Computed values

crystal; space group; case; theory; remark; result
hafnon (HfSiO4); -; N_{O}–P_{Si} complex, charge +1, spin 1/2, about Cs symmetry, nucleus: P with 3 O at 1.54 Å and 1 N at 1.63 Å, part of the defect, 1.63 Å from the atom with the most spin; DD-PBE0 on HSE06 geometries; -; net spin on the atom (in its Voronoi cell) 0.014 electrons
the reaction Cu(hfac)(cod)(g) + 2 AlH3(N(CH3)3)(g) → CuAl(s) + AlH2(hfac)(g) + cod(g) + 2 N(CH3)3(g) + 2 H2(g); -; cod: 1,5-cyclooctadiene, hfac: hexafluoroacetylacetonate; rev-vdW-DF2; this method missed its lab check, putting depositions too far uphill; "electronic reaction energy -1.38 eV; reaction free energy with each gas at 1 bar (200 °C) -3.44 eV; reaction free energy with each gas at 1 bar (300 °C) -3.84 eV; reaction free energy with each gas at 1 bar (400 °C) -4.23 eV"
clean NiO(100) surface; -; recoil ejection of Ni from the surface, Ni bonded to 5 O atoms of the slab and 0.01 Å lower than the highest atom, initial velocity along the outward normal, 1.38 nm² supercell, T = 0 K; r2SCAN molecular dynamics; not checked against measurements; "outward kinetic energy left to the Ni once it has escaped (estimated after a recoil of 8.785 eV) 0.43 eV; outward kinetic energy left to the Ni once it has escaped (estimated after a recoil of 11.57 eV) 3.21 eV"
the reaction Al(N(CH3)2)3F* → Al(N(CH3)2)2F* + N(CH3)2* on Al/Ru-terminated RuAl(110); -; -; RPBE//rev-vdW-DF2; this method puts whole depositions too far uphill; reaction energy (each species adsorbed separately) -0.74 eV
a 4-atom Ru cluster on bare monoclinic WO3(001); -; lowest form found, unreacted with the surface; r2SCAN+rVV10; "this method missed its lab check; the flat form isn't level"; "binding energy per atom against isolated adatoms (positive if bound) 0.77 eV; energy per atom relative to the bulk metal 2.30 eV; binding energy per atom against free atoms (positive if bound) 4.37 eV; energy to split into adsorbed clusters of 2 and 2 atoms 1.75 eV"
reconstructed SiO2 (α-cristobalite) (101) with NH2, after adsorbing 1.2 HCl per nm²; -; reaction HCl(g) → HCl(surface, split or whole), in-plane supercell area: 1.63 nm2; r2SCAN+rVV10; "not checked against measurements; the surface is metastable, as it has a lower form"; "mean reaction energy (from zero up to this coverage) -0.94 eV; mean reaction energy (from 0.6 per nm² up to this coverage) -1.18 eV"
a shorted capacitor of polar (Pca21) Hf0.5Zr0.5O2 (111) between Pt(111) electrodes; -; 6 cation planes thick, ordered alloy, fcc Pt strained to fit the film, abrupt single-domain model, polarization counted from cubic fluorite, with 1/2 O removed and 1/2 N added for each outermost cation at its top interface, polarized toward the top interface, at the interface that the polarization points away from; r2SCAN+rVV10; "not checked against measurements; an electrode reconstructed"; "areal density of contacts from the film's O to the electrode's Pt 6.6 per nm²; shortest length of contacts from the film's O to the electrode's Pt 2.01 Å; mean length of contacts from the film's O to the electrode's Pt 2.11 Å; areal density of contacts from the film's Hf to the electrode's Pt 15.5 per nm²; shortest length of contacts from the film's Hf to the electrode's Pt 3.03 Å; mean length of contacts from the film's Hf to the electrode's Pt 3.49 Å"
Co; P63/mmc; suspended (10-10)-oriented film, 2.98 nm in thickness,, slab of 28 atomic layers cleaved to leave Co 0.71 Å above the underlying plane on each face; RPBE on rescaled PBEsol geometries; not checked against measurements; "excess energy over the bulk crystal (0 K) 0.091 eV/atom; excess energy per nominal surface area (0 K) 2.00 J/m²"
amorphous mixed oxide of indium, gallium and zinc in the atomic proportions 3:1:1; -; In atom (bonded to 6 O at 2.15 to 2.28 Å), pristine structure from quench run 5; r2SCAN; "such values missed their lab check, which had only other elements; a learned potential made the glass"; "quadrupole coupling C_Q of ¹¹⁵In -122 MHz; field-gradient asymmetry η 0.77"
reaction HCl + Cd(OH)(SeH)(H2O)2 → CdCl(OH)(H2O)2 + SeH2 in aqueous solution; -; 1 M in pure H2O, no dissociation, no explicit solvent waters; r2SCAN-D4/SMD//B3LYP-D4; checked against only a few measurements; Gibbs energy of reaction at 25 °C -26.6 kJ/mol
2H-phase MoS2 (P63/mmc) with 6.25% substitution of Se for S (dopant density 2.3×10²¹ cm⁻³); -; layered bulk, ordered array of neutral dopants, undoped r2SCAN+rVV10 cell; r2SCAN+rVV10; not checked against measurements; "mean linear lattice strain if the cell were freed 0.329 %; lattice strain along c if the cell were freed 0.515 %; lattice strain perpendicular to c if the cell were freed 0.236 %; linear lattice strain per dopant density 1.43 Å³; calculated change in the band gap from the dopants' lattice strain alone 0.024 eV"
hydroxylated wurtzite ZnO(0001) (5.6 bridging OH/nm²); -; "surface Zn atom (bonded to 3 O, and to O of the adsorbate; 1.2 Å below the adsorbate-free surface's top heavy atom) beside the adsorbed product of the step O-SnCl3* + H2O → O-SnCl2(OH)* + HCl (earlier: SnCl4 binds at O-H and loses Cl as HCl), areal coverage of 0.92 per square nanometer"; r2SCAN ΔSCF on r2SCAN+rVV10 geometries; "its lab check passed, but had no case like this; the slab has an unscreened polarization field; the product may have lower forms"; final-state (screening) part of the Zn 2p3/2 shift (relative to the substrate's own line) 0.20 eV
isolated Mg(ads) at step B (triangular microfacet) of Cu(111); -; -; transition-state theory on PBEsol with r2SCAN+rVV10's prefactor; "the same calculation in r2SCAN+rVV10 missed its lab check on barriers; only a scale, as the barrier is under 3 kT"; "rate per path of hopping on the terrace (25 °C) 8e+11 s⁻¹; rate per path of hopping on the terrace (100 °C) 9.5e+11 s⁻¹; rate per path of hopping on the terrace (250 °C) 1.2e+12 s⁻¹; rate per path of hopping on the terrace (400 °C) 1.3e+12 s⁻¹"
layer of (100)-oriented o-Hf0.5Zr0.5O2 with an amorphous SiO2 underlayer; -; "Hf atom (bonded to 6 O at 1.93 to 2.52 Å; 2.4 Å from the defect's centre; 1.4 Å into the orthorhombic Hf0.5Zr0.5O2 from the interface) at an O vacancy (charge +2; 0.4 Å into the orthorhombic Hf0.5Zr0.5O2 from the interface) in a stack"; PBEsol ΔSCF on HSE06 geometries; "atoms' shifts narrowly missed their lab check; one small model of the interface; the alloy is an ordered stand-in; the frozen core made Hf's shifts 21% too large in test molecules"; final-state (screening) part of the Hf 4f shift (relative to the mean line inside the orthorhombic Hf0.5Zr0.5O2 without the defect) 0.15 eV
a free-standing (010) film of 6 cation layers cut from polar orthorhombic (Pca21) Hf0.5Zr0.5O2; -; polar axis c, Hf and Zr in alternate planes, with 1 HF taken up on each face per 27 Å² cell; r2SCAN+rVV10; not checked against measurements; "surface stress along the cell's 5.06 Å edge (positive if tensile) -2.52 N/m; surface stress perpendicular to the cell's 5.06 Å edge (positive if tensile) 0.72 N/m; magnitude of the shear surface stress along the cell's 5.06 Å edge 0.16 N/m"
bilayer of WSiGeN4 (N-Si-N-W-N-Ge-N from the bottom) on WSi2N4 in AbBcBbA CaAbAaC stacking; -; sites labeled bottom to top, uppercase for anions and lowercase for cations, strained to the same lattice parameter; optB86b-vdW; not checked against measurements; "energy relative to AbBcBbA BcCaCcB stacking 0.04 meV per unit cell; interlayer spacing between the facing atomic planes 2.990 Å; electrostatic potential step (vacuum above minus below) -695.0 mV; interlayer shear mode of rigid layers 14.8 cm-1; interlayer breathing mode of rigid layers 26.6 cm-1"
Pca2₁ HfO2 with 3.12% Mg on cation sites, compensated by vacancies on 1.56% of O sites; -; film constrained in plane to the (001) net of the polar phase, biaxially strained by +2%, own lowest-energy orientation, alloy modeled by one Hf31MgO63 SQS; HSE06 on r2SCAN+rVV10 geometries; not checked against measurements; energy relative to the polar Pca21 film -11.5 meV per formula unit
F-43m AlAs host with tin incorporated at 1.56% of the aluminum lattice positions (3.4×10²⁰ cm⁻³); -; neutral dopants on a regular lattice, r2SCAN cell of the dopant-free crystal, SOC off; TASK on r2SCAN geometries; "not checked against measurements; dopant states pin the Fermi level, so the carrier count is an estimate"; "Fermi level above the conduction band edge (undoped host with as many electrons in rigid bands) 0.089 eV; density of states at the Fermi level (undoped host with as many electrons in rigid bands) 1.3e+21 per eV per cm³"
adsorbate-free Si(100) with tilted dimers in a p(2×2) arrangement; -; "band of the bend of CH bonded to two C and Hf (mixed with the C-C stretch of CH bonded to two C and Hf; antisymmetric deformation of CH3 bonded to N; the highest in wavenumber of 6 such; 2 modes per cell) at the reacting site after the step HfCp(NMe2)3 → Hf(C5H5)(NMe2)2* + NMe2*, slab model with a cell area of 1.2 nm²"; rev-vdW-DF2; "not checked against measurements; the product may have lower forms"; infrared intensity (per cell, field normal to the surface) 1.6 km/mol
reaction Mo((CH3)3CN)2(N(CH3)2)2* → Mo((CH3)3CN)(N(CH3)2)2* + (CH3)3CN* on Mo(321) precovered with 1.8 (CH3)3CN per nm²; -; periodic surface cell of 1.67 square nanometres; r2SCAN+rVV10//rev-vdW-DF2; "the same calculation in rev-vdW-DF2 missed its lab check on clean surfaces' barriers; it may split as it lands"; activation barrier from the adsorbed reactant 0.63 eV
bare θ-TaN(0001), ending in Ta; -; ordered monolayer of the thiol C10H5F17S (R-SH → RS* + ½ H2, R = 1H,1H,2H,2H-perfluorodecyl), 3.84 × 10¹⁴ molecules/cm², 2 per cell; rev-vdW-DF2; not checked against measurements; work function of the uncoated surface 5.29 eV
β-Si3N4(0001) with 6.0 NH2 and 6.0 NH per nm²; -; reaction Co(CO)3(NO) → Co(CO)2(NO)* + CO (neutral ligand's displacement), 1.50 nm² cell; transition-state theory on HSE06-D3(BJ)//r2SCAN+rVV10; "not checked against measurements; a higher saddle may lie on the way; its electronic state is in doubt"; "log10 of the rate of crossing the barrier in s⁻¹ (from the gas at 1 Torr, per free site, 100 °C) -7.4; log10 of the rate of crossing the barrier in s⁻¹ (from the gas at 1 Torr, per free site, 200 °C) -5.6; log10 of the rate of crossing the barrier in s⁻¹ (from the gas at 1 Torr, per free site, 300 °C) -4.4; log10 of the rate of crossing the barrier in s⁻¹ (from the gas at 1 Torr, per free site, 400 °C) -3.6; log10 of the rate constant of crossing the barrier in s⁻¹ (from the adsorbed state, 100 °C) -0.8; log10 of the rate constant of crossing the barrier in s⁻¹ (from the adsorbed state, 200 °C) 2.0"
indium zinc oxide (amorphous, 1 In per 5 Zn); -; "O atom (bonded to 1 In and 3 Zn; 3.61 Å from the defect) at an O vacancy with one H 2.3 Å away (charge -1; as H on metal; the missing O was bonded to 1 In and 4 Zn; the metals nearest to the vacant site are Zn at 1.5 Å, Zn at 1.7 Å, Zn at 2.0 Å, Zn at 2.4 Å and In at 2.4 Å)"; HSE06 on r2SCAN geometries; "such values missed their lab check; a learned potential made the glass; it may ionize in a larger cell; metals trap two of the electrons, and in HSE06 such forms are almost never as stable as charge +1"; quadrupole coupling C_Q of ¹⁷O 2.80 MHz
CH3OH* dissociation to CH3O* and H* on Ir(111) with 1.9 preadsorbed methylcyclopentadienyl groups per nm²; -; periodic surface cell of 1.61 square nanometres; optB88-vdW//rev-vdW-DF2; "the same calculation in rev-vdW-DF2 missed its lab check on clean surfaces' barriers; any barrier to entering the layer is left out"; energy of the transition state relative to the gas-phase reactant 0.05 eV
amorphous mixed oxide of indium, gallium and zinc in the atomic proportions 2:1:2; -; Zn atom (bonded to 4 O at 1.91 to 2.08 Å), pristine structure from quench run 6; r2SCAN; "such values missed their lab check; a learned potential made the glass"; "quadrupole coupling C_Q of ⁶⁷Zn 18.4 MHz; field-gradient asymmetry η 0.77"
a free-standing (011) film of 8 cation layers cut from polar orthorhombic (Pca21) HfO2; -; polar axis c, 1×2 cell, with 3 × (OH⁻ added on the positive face and H⁺ added on the negative face) per 74 Å² cell; LDA on r2SCAN+rVV10 geometries; "not checked against measurements; includes the effect of the field from its faces' net charge; the bare film is only metastable; it may have no barrier to the lower form; only metastable"; energy change from the bare film (per pair of charges put on the faces, taking up H2O, negative if favorable) -2.730 eV
indium zinc oxide (amorphous, 2 In per 1 Zn); -; "O atom (of a hydroxyl; neighbours In at 2.25 Å (which has 6 O), In at 2.26 Å (5 O), In at 2.39 Å (6 O); H at 0.988 Å; 0.99 Å from the defect) at interstitial H (charge -1; as a hydroxyl; nearest metals In at 2.6 Å, In at 2.8 Å, In at 2.8 Å, In at 2.8 Å and In at 3.2 Å)"; LAK ΔSCF on r2SCAN geometries; "a learned potential made the glass; it may ionize in a larger cell; metals trap two of the electrons, and in HSE06 such forms are almost never as stable as charge +1; includes a lasting rearrangement of the glass; without the cell's charged background, about 0.2 eV higher per unit of positive charge"; core-level O 1s binding-energy shift (relative to its element's mean in the defect-free film) 1.09 eV
CaO; Fm-3m; brittle cleavage parallel to the (211) crystallographic plane, cleaved between atomic layers 0.98 Å apart, each surface terminated by both Ca and O; r2SCAN; on a k-mesh that may miss the band edges; "calculated band gap (at a rigid opening of 1.4 Å) 2.08 eV; calculated band gap (at a rigid opening of 1.9 Å) 1.18 eV; calculated band gap (at a rigid opening of 2.6 Å) 0.38 eV; calculated band gap (at a rigid opening of 3.6 Å) 0.00 eV"
aqueous Sn-O scission with the HF/H3O⁺ pair as the etchant (SnF3-OSn(OH)3 cluster for SnO2); -; 3 additional explicit water molecules, 1 M preassociated etchant, incoming ligand binds to the metal first; ωB97M-V/SMD//B3LYP-D4; "this method missed its lab check; includes the metal's uptake of water; the metal may hold too few waters; forms with a further bridge, which can be much lower, were left out"; "Gibbs energy of the reactant complex relative to the separated reactants (25 °C) -171.2 kJ/mol; Gibbs energy of the first transition state relative to the separated reactants (Sn-F forms and H transfer, 25 °C) -118.5 kJ/mol; Gibbs energy of the intermediate relative to the separated reactants (with the bond whole and a new group other than water on the metal, 25 °C) -198.7 kJ/mol; Gibbs energy of the second transition state relative to the separated reactants (Sn-O breaks, 25 °C) -138.4 kJ/mol"
Ni2Si; Pnma; Sn migration by the vacancy mechanism, on Ni's site, paired with a vacancy of Ni, axes b < a < c; r2SCAN; "not checked against measurements; an upper bound; activation energies built on it missed their lab check"; "migration barrier (along [010]) 1.37 eV; upper bound on the migration barrier (within the (001) plane) 1.45 eV; upper bound on the migration barrier (in all three dimensions) 1.51 eV; top of the highest hop in which the guest moves (above the lowest guest-vacancy pair) 1.08 eV"
Al–O bond cleavage in the aluminum silicate cluster model Al(OH)2(H2O)–OSi(OH)3 by HF with H3O⁺ in aqueous solution; -; 3 additional explicit water molecules, 1 M preassociated etchant, incoming ligand binds to the metal first; r2SCAN-D4/SMD//B3LYP-D4; "this method missed its lab check; the change with temperature is unreliable; the metal has fewer neighbors than in many solids, so may react far more easily than its film; the metal may hold too few waters; ωB97M-V's barriers on metals are below measured ones; forms with a further bridge, which can be much lower, were left out"; log10 of the Eyring rate per bond in s⁻¹ (80 °C, 1 mol/L of preassociated etchant) 3.6
corundum (Al2O3); -; F_{O}–Zr_{Al} complex, charge +1, spin 1/2, about C1 symmetry, nucleus: Al with 6 O at 1.84 to 2.00 Å, 3.56 Å from the atom with the most spin; PBEsol on HSE06 geometries; -; "quadrupole coupling eQVzz/h of ²⁷Al -4.97 MHz; net spin on the atom (in its Voronoi cell) 0.005 electrons"